{"compound": "H-covered Si(001)-2×1", "system": "band of the symmetric B-H stretch of BH2 bonded to two Ge (one mode per cell) at the reacting site after the step BH3(g) + H* → BH2* + H2(g) (at a surface Ge atom next to Ge), 2.4 nm² cell", "method": "PBEsol", "remark": "the product may have lower forms", "harmonic frequency [1/cm]": 2445}
{"compound": "hydroxylated α-cristobalite SiO2(101) (single silanols, 4.9 OH/nm²)", "system": "band of the bend of OH bonded to Si (mixed with the motion of the slab's own bonds; Si-O stretch of OH bonded to Si; 2 modes per cell) at the reacting site before the step O-H* + RuCp2 → O-Ru(C5H5)* + CpH, 1.6 nm² surface cell", "method": "rev-vdW-DF2", "remark": "such values missed their lab check in r2SCAN+rVV10", "harmonic freq. (intensity-weighted avg.) [1/cm]": 976}
{"compound": "amorphous Si3N4 with 4.3 F and 4.3 NH per nm²", "system": "band of the bend of NH bonded to two Si (the lower in wavenumber of 2 such; one mode per cell), 1.2 nm² surface cell", "method": "r2SCAN+rVV10", "remark": "such values missed their lab check in r2SCAN+rVV10; one small patch, and a learned potential made the glass", "harmonic frequency [1/cm]": 1025, "harmonic vibrational frequency upon H-to-D isotopic substitution [1/cm]": 811}